Simulation summary

1. interstitial O near the interface of amorphous Al2O3 on bixbyite In2O3(001), 1.9 Å into the amorphous Al2O3 from interface 2, bonded to 2 Al + 1 In at charge +2, bonded to 4 Al at charge -2: hybrid DFT (HSE06) (remark: one site in one model; the glass itself may hold the carrier; the defect moves or rebonds away from this site; its depth differs with its charge; a lower state of another sort isn't counted; this method missed its lab check) thermodynamic charge transition level ε(+2/+1) above the valence-band maximum of bixbyite In$_2$O$_3$ 0.48 eV, transition level below conduction band of bixbyite In2O3 (+2/+1) 2.12 eV, +2/+1 CTL referenced to the VBM of amorphous Al$_2$O$_3$ 0.09 eV, E$_C$ − E$_t$ (+2/+1, a-Al$_2$O$_3$) 5.34 eV